{"compound": "non-crystalline In-Ga oxide of metal composition In:Ga = 1:1", "system": "O atom (bonded to 2 In and 1 Ga; 3.10 Å from the defect) at an O vacancy holding one H (charge +1; as H on metal; the missing O was bonded to 1 In and 2 Ga; nearest metals Ga at 1.6 Å, In at 2.2 Å, Ga at 2.8 Å, In at 3.4 Å and Ga at 3.6 Å)", "method": "r2SCAN", "remark": "such values missed their lab check; a learned potential made the glass; includes a lasting rearrangement of the glass", "¹⁷O quadrupolar coupling constant C_Q [MHz]": 4.74, "EFG tensor asymmetry": 0.30}
{"compound": "non-crystalline In-Zn oxide of metal composition In:Zn = 5:1", "system": "O atom (bonded to 2 In and 1 Zn; to 2 In and 2 Zn without the defect; 1.97 Å from the defect) at an O vacancy (charge +2; the missing O was bonded to 3 In and 1 Zn; nearest metals Zn at 2.1 Å, In at 2.4 Å, In at 2.5 Å, In at 2.6 Å and In at 3.1 Å)", "method": "HSE06 on r2SCAN geometries", "remark": "such values missed their lab check; a learned potential made the glass", "¹⁷O quadrupolar coupling constant C_Q [MHz]": 4.41}
{"compound": "In-Ga-Zn oxide (amorphous, 3:2:1 metal atomic ratio)", "system": "O atom (bonded to 1 In, 1 Ga and 1 Zn at 1.85 to 2.16 Å), undefected host, quenched structure no. 5", "method": "r2SCAN", "remark": "such values missed their lab check; a learned potential made the glass", "¹⁷O quadrupolar coupling constant C_Q [MHz]": 4.47, "EFG tensor asymmetry": 0.65}
{"compound": "non-crystalline In-Zn oxide of metal composition In:Zn = 1:3", "system": "O atom (bonded to 4 Zn; 3.13 Å from the defect) at an O vacancy with one H 4.1 Å away (charge -1; as H on metal; the missing O was bonded to 1 In and 3 Zn; the metals nearest to the vacant site are In at 1.4 Å, Zn at 1.8 Å, Zn at 2.1 Å, Zn at 2.7 Å and Zn at 3.3 Å)", "method": "LAK on r2SCAN geometries", "remark": "such values missed their lab check; a learned potential made the glass; it may ionize in a larger cell; metals trap two of the electrons, and in HSE06 such forms are almost never as stable as charge +1", "¹⁷O quadrupolar coupling constant C_Q [MHz]": -2.14}
{"compound": "amorphous In-Ga-Zn oxide (In:Ga:Zn = 1:4:1)", "system": "O atom (bonded to 1 In, 2 Ga and 1 Zn; 2.83 Å from the defect) at an O vacancy (charge +2; the missing O was bonded to 2 Ga and 1 Zn; nearest metals Ga at 2.1 Å, Ga at 2.4 Å, Ga at 2.8 Å, Ga at 3.0 Å and Zn at 3.2 Å)", "method": "HSE06 on r2SCAN geometries", "remark": "such values missed their lab check; a learned potential made the glass", "¹⁷O quadrupolar coupling constant C_Q [MHz]": -2.85}
{"compound": "In-Ga-Zn oxide (amorphous, 10:1:1 metal atomic ratio)", "system": "O atom (bonded to 4 In at 2.04 to 2.24 Å), undefected host, quenched structure no. 6", "method": "r2SCAN", "remark": "such values missed their lab check; a learned potential made the glass", "¹⁷O quadrupolar coupling constant C_Q [MHz]": -1.37, "EFG tensor asymmetry": 0.46}
{"compound": "amorphous In-Ga-Zn oxide (In:Ga:Zn = 5:1:3)", "system": "O atom (bonded to 4 In at 2.11 to 2.28 Å), defect-free, quenched sample 5", "method": "r2SCAN", "remark": "such values missed their lab check; a learned potential made the glass", "¹⁷O quadrupolar coupling constant C_Q [MHz]": 1.96, "EFG tensor asymmetry": 0.29}
{"compound": "amorphous In-Ga-Zn oxide (In:Ga:Zn = 4:1:1)", "system": "O atom (bonded to 4 In at 2.13 to 2.40 Å), defect-free, quenched sample 6", "method": "HSE06 on r2SCAN geometries", "remark": "such values missed their lab check; a learned potential made the glass", "¹⁷O quadrupolar coupling constant C_Q [MHz]": -1.82}
{"compound": "non-crystalline Ga-Zn oxide of metal composition Ga:Zn = 1:1", "system": "O atom (bonded to 2 Ga and 1 Zn at 1.84 to 2.04 Å), undefected host, quenched structure no. 3", "method": "HSE06 on r2SCAN geometries", "remark": "such values missed their lab check; a learned potential made the glass", "¹⁷O quadrupolar coupling constant C_Q [MHz]": 5.67}
{"compound": "In-Ga-Zn oxide (amorphous, 2:1:1 metal atomic ratio)", "system": "O atom (bonded to 2 In, 1 Ga and 1 Zn; 3.85 Å from the defect) at an O vacancy holding one H (charge +1; as H on metal; the missing O was bonded to 3 In and 1 Zn; nearest metals In at 2.0 Å, Zn at 2.0 Å, In at 2.3 Å, In at 2.4 Å and Ga at 3.2 Å)", "method": "LAK on r2SCAN geometries", "remark": "such values missed their lab check; a learned potential made the glass", "¹⁷O quadrupolar coupling constant C_Q [MHz]": -2.56}
{"compound": "non-crystalline In-Zn oxide of metal composition In:Zn = 1:5", "system": "O atom (bonded to 4 Zn; 3.27 Å from the defect) at an O vacancy with one H 3.5 Å away (charge -1; as H on metal; the missing O was bonded to 1 In and 3 Zn; the metals nearest to the vacant site are In at 1.6 Å, Zn at 1.9 Å, Zn at 2.6 Å, Zn at 2.6 Å and Zn at 3.0 Å)", "method": "LAK on r2SCAN geometries", "remark": "such values missed their lab check; a learned potential made the glass; metals trap two of the electrons, and in HSE06 such forms are almost never as stable as charge +1; includes a lasting rearrangement of the glass", "¹⁷O quadrupolar coupling constant C_Q [MHz]": 2.90}
{"compound": "In-Ga-Zn oxide (amorphous, 1:3:6 metal atomic ratio)", "system": "O atom (bonded to 1 Ga and 2 Zn at 1.81 to 1.97 Å) (the lower in coupling of 2 such), undefected host, quenched structure no. 8", "method": "r2SCAN", "remark": "such values missed their lab check; a learned potential made the glass; the sign means little, as η is near 1", "¹⁷O quadrupolar coupling constant C_Q [MHz]": -4.44, "EFG tensor asymmetry": 0.96}
{"compound": "non-crystalline In-Ga oxide of metal composition In:Ga = 3:1", "system": "O atom (bonded to 4 In; 2.72 Å from the defect) at interstitial H (charge -1; as a hydroxyl; nearest metals In at 2.5 Å, In at 2.5 Å, In at 2.8 Å, In at 3.0 Å and In at 3.3 Å)", "method": "HSE06 on r2SCAN geometries", "remark": "such values missed their lab check; a learned potential made the glass; it may ionize in a larger cell; metals trap two of the electrons, and in HSE06 such forms are almost never as stable as charge +1; includes a lasting rearrangement of the glass", "¹⁷O quadrupolar coupling constant C_Q [MHz]": -1.91}
{"compound": "In-Ga-Zn oxide (amorphous, 1:1:4 metal atomic ratio)", "system": "O atom (bonded to 4 Zn; 3.18 Å from the defect) at an O vacancy holding one H (charge +1; as H on metal; the missing O was bonded to 1 Ga and 2 Zn; nearest metals Ga at 1.8 Å, Zn at 2.1 Å, Zn at 2.8 Å, Zn at 3.2 Å and Zn at 3.3 Å)", "method": "HSE06 on r2SCAN geometries", "remark": "such values missed their lab check; a learned potential made the glass", "¹⁷O quadrupolar coupling constant C_Q [MHz]": 1.88}
{"compound": "Ga2O3 in the amorphous phase", "system": "O atom (bonded to 3 Ga; 2.41 Å from the defect) at interstitial H (charge -1; as H on metal; nearest metals Ga at 1.6 Å, Ga at 2.0 Å, Ga at 2.7 Å, Ga at 2.9 Å and Ga at 2.9 Å)", "method": "HSE06 on r2SCAN geometries", "remark": "such values missed their lab check; a learned potential made the glass; usually not the lowest form at this charge", "¹⁷O quadrupolar coupling constant C_Q [MHz]": 5.72}
{"compound": "amorphous Ga-Zn oxide (Ga:Zn = 5:1)", "system": "O atom (bonded to 2 Ga and 1 Zn; 2.79 Å from the defect) at an O vacancy with one H 2.1 Å away (charge -1; as H on metal; the missing O was bonded to 3 Ga; the metals nearest to the vacant site are Ga at 1.5 Å, Ga at 1.7 Å, Ga at 2.5 Å, Ga at 3.5 Å and Zn at 3.5 Å)", "method": "LAK on r2SCAN geometries", "remark": "such values missed their lab check; a learned potential made the glass; metals trap two of the electrons", "¹⁷O quadrupolar coupling constant C_Q [MHz]": -4.85}
{"compound": "non-crystalline Ga-Zn oxide of metal composition Ga:Zn = 1:5", "system": "O atom (bonded to 1 Ga and 2 Zn; 3.50 Å from the defect) at an O vacancy with one H 2.3 Å away (charge -1; as H on metal; the missing O was bonded to 2 Ga and 1 Zn; the metals nearest to the vacant site are Ga at 1.6 Å, Ga at 1.8 Å, Zn at 2.5 Å, Zn at 2.9 Å and Zn at 3.3 Å)", "method": "r2SCAN", "remark": "such values missed their lab check; a learned potential made the glass; metals trap two of the electrons, and in HSE06 such forms are almost never as stable as charge +1", "¹⁷O quadrupolar coupling constant C_Q [MHz]": 5.81, "EFG tensor asymmetry": 0.26}
{"compound": "non-crystalline In-Ga oxide of metal composition In:Ga = 1:5", "system": "O atom (bonded to 1 In and 2 Ga at 1.88 to 2.07 Å), undefected host, quenched structure no. 8", "method": "r2SCAN", "remark": "such values missed their lab check; a learned potential made the glass", "¹⁷O quadrupolar coupling constant C_Q [MHz]": 4.06, "EFG tensor asymmetry": 0.37}
{"compound": "non-crystalline In-Zn oxide of metal composition In:Zn = 2:1", "system": "O atom (bonded to 4 In at 2.04 to 2.31 Å), undefected host, quenched structure no. 5", "method": "HSE06 on r2SCAN geometries", "remark": "such values missed their lab check; a learned potential made the glass", "¹⁷O quadrupolar coupling constant C_Q [MHz]": -2.19}
{"compound": "In-Ga-Zn oxide (amorphous, 5:1:6 metal atomic ratio)", "system": "O atom (bonded to 1 In, 1 Ga and 2 Zn at 1.90 to 2.28 Å), undefected host, quenched structure no. 5", "method": "HSE06 on r2SCAN geometries", "remark": "such values missed their lab check; a learned potential made the glass; the sign means little, as η is near 1", "¹⁷O quadrupolar coupling constant C_Q [MHz]": 1.99}
{"compound": "non-crystalline In-Ga oxide of metal composition In:Ga = 1:2", "system": "O atom (bonded to 1 In and 2 Ga; 2.84 Å from the defect) at interstitial H (charge +1; as a hydroxyl; nearest metals Ga at 2.4 Å, Ga at 2.5 Å, In at 3.0 Å, Ga at 3.2 Å and Ga at 3.3 Å)", "method": "HSE06 on r2SCAN geometries", "remark": "such values missed their lab check; a learned potential made the glass; includes a lasting rearrangement of the glass", "¹⁷O quadrupolar coupling constant C_Q [MHz]": 5.72}
{"compound": "non-crystalline Ga-Zn oxide of metal composition Ga:Zn = 1:2", "system": "O atom (bonded to 1 Ga and 3 Zn; 3.41 Å from the defect) at an O vacancy holding one H (charge +1; as H on metal; the missing O was bonded to 1 Ga and 3 Zn; nearest metals Ga at 1.8 Å, Zn at 2.3 Å, Zn at 2.4 Å, Zn at 2.5 Å and Zn at 3.6 Å)", "method": "HSE06 on r2SCAN geometries", "remark": "such values missed their lab check; a learned potential made the glass; the sign means little, as η is near 1", "¹⁷O quadrupolar coupling constant C_Q [MHz]": 3.14}
{"compound": "In-Ga-Zn oxide (amorphous, 1:2:1 metal atomic ratio)", "system": "O atom (bonded to 3 In and 1 Ga at 1.97 to 2.27 Å), undefected host, quenched structure no. 8", "method": "r2SCAN", "remark": "such values missed their lab check; a learned potential made the glass", "¹⁷O quadrupolar coupling constant C_Q [MHz]": -2.29, "EFG tensor asymmetry": 0.12}
{"compound": "In-Ga-Zn oxide (amorphous, 3:1:1 metal atomic ratio)", "system": "O atom (bonded to 3 In and 1 Zn; 2.99 Å from the defect) at an O vacancy (charge +2; the missing O was bonded to 1 In and 2 Ga; nearest metals Ga at 2.1 Å, Ga at 2.2 Å, In at 2.8 Å, In at 3.4 Å and In at 3.5 Å)", "method": "HSE06 on r2SCAN geometries", "remark": "such values missed their lab check; a learned potential made the glass", "¹⁷O quadrupolar coupling constant C_Q [MHz]": 3.98}